Calculated properties

Calculations on the reaction O-SiH2(NEt2)* + OH → O-SiH(NEt2)* + H2O (hydrogen abstraction by a radical; following O-H* + SiH2(NEt2)2 → O-SiH2(NEt2)* + HNEt2; the grafted Si is bonded to one O of the surface) on SiO2(101) (α-cristobalite, 4.9 single silanols/nm²) (A_cell = 1.63 nm²) with RPBE//r²SCAN+rVV10 (remark: not checked against measurements; no saddle was found) yield an overall kinetic barrier (largest E_later − E_earlier over all pairs of states, counting desorption) of 0.18 eV.
With DD-PBE0 + transition-state theory with r²SCAN prefactors, we obtain for V_O defect in amorphous Ga-Zn oxide, Ga/Zn = 1/2 (structure 2, 156 atoms per cell) (remark: a learned potential made the glass; not checked against measurements; corrected for the glass's own relaxation) a log₁₀ Dq (cm² s⁻¹), q = +2, at 100 °C of -27.6, a log₁₀ Dq (cm² s⁻¹), q = +2, at 200 °C of -22.4, a log₁₀ Dq (cm² s⁻¹), q = +2, at 300 °C of -19.0 and a log₁₀ Dq (cm² s⁻¹), q = +2, at 400 °C of -16.5.
With r²SCAN, we obtain for Ag hopping between interstitial positions in diamond (C) (path: the lowest for long-range travel, charge 0) (remark: a change of spin could lower the barrier; a rival form or path lies close; this method missed its lab check) a ΔVm (> 0 if the migration barrier rises under compression) of 0.5 Å³, a rate of change of the diffusion barrier with equibiaxial tensile strain in the (001) plane, lowest value over orientations of -114 meV/%, a strain derivative of the migration barrier for biaxial strain in the (001) plane (tensile positive), maximum over orientations of 149 meV/%, a lower limit over orientations of the slope of hopping barrier versus tensile strain, uniaxial loading along [110] of -142 meV/% and a largest (most positive) strain coefficient of the migration energy among orientations, under uniaxial tension along [110] of 289 meV/%.
With scalar-relativistic MP2, we obtain for the isolated neutral Rh–Au diatomic system (lowest electronic state found, classical scattering, repulsive part of the potential, vs. center-of-mass energy) (remark: not checked against measurements) a transport cross-section σtr at E = 100 eV of 5.30 Å².
With r²SCAN, we obtain for one N atom replacing one O atom in a-InGaZnO4 cooled at a rate of 270 K ps⁻¹ (O site with d(O–Ga) = 1.84 Å, d(O–Zn) = 2.05, 2.18 Å and d(O–In) = 2.14 Å in the defect-free cell, εF at CBM, μ = ½E(N2) and ½E(O2)) (remark: a learned potential made the glass; not checked against measurements, and a related check on crystals missed; one site in one model) an E_form, charge state -1 of 4.03 eV.
With RPBE//r²SCAN+rVV10, we obtain for the reaction SiCl2(g) → SiCl2* (addition to dangling bonds; the Si atom bridges the two sites) at two neighbouring atoms of a step's edge (bare Si and bare Si) on otherwise H-covered 4H-SiC(000-1) with bilayer steps (2.62 nm² cell) (remark: not checked against measurements; a structure isn't fully relaxed; its electronic state is in doubt) an energy change on going from the separated reactants to the product of -2.51 eV.
With ωB97M(2)//PBE0-D3(BJ), we obtain for the gas-phase reaction MoF5(NHtBu) → MoF5 + NHtBu (remark: not checked against measurements) a bond dissociation enthalpy (BDE) at 298 K of 226.6 kJ/mol.
With r²SCAN+rVV10, we obtain for the reaction [O]* + MoO2Cl2 → Cl* + [O]MoO2Cl* at a full inhibitor layer of acetic acid (bound by AcOH → C2H3O* + O* + ½ H2; 3.9 per nm²) on bare Mo(110) (1.54 nm² cell) (remark: an unconfirmed saddle) a net Bader charge of the reacting O atom at the TS of -1.18 e and a net Bader charge of the reacting Cl atom at the TS of -0.61 e.
Calculations on the Mo adatom on freestanding monolayer 2H-MoS2 under 2% biaxial tensile strain with HSE06 (remark: the same atoms are lower as another defect; such sites, shapes and spins missed their lab check) yield a total spin magnetization for charge state +1 of 5 Bohr magnetons and a total spin magnetization for charge state -1 of 1 Bohr magnetons.
With DD-PBE0, we obtain for the F_O defect in a-In-Ga-Zn-O with a cation ratio of In:Ga:Zn = 2:1:3 (O site with Ga–O = 1.87 Å and Zn–O = 1.97, 2.02, 2.20 Å before defect formation, EF = E_CBM, chemical potentials from ½F2 and ½O2) (remark: a learned potential made the glass; not checked against measurements; one site in one model; includes a lasting rearrangement of the glass) an E_form, charge state -1 of -0.10 eV.
Calculations on a free-standing (111) slab, 1.18 nm thick, of Al3Sc (Pm-3m) (5 monolayers) with PBEsol on rescaled r²SCAN geometries yield a density of states at the Fermi level of 0.366 states/(eV atom).
With r²SCAN+rVV10, we obtain for polar orthorhombic (Pca21) HfO2 with Y on 12.5% of the cation sites and compensating vacancies on 3.12% of the O sites (stress-free, one quasi-random Hf28Y4O62 cell, uniform polarization reversal through the tetragonal structure) (remark: this method missed its lab check; real films switch at far lower fields) an intrinsic Ec from the steepest slope of the path (forward) of 9.5 MV/cm and an Ec,int from the path's maximum slope, backward direction of 3.0 MV/cm.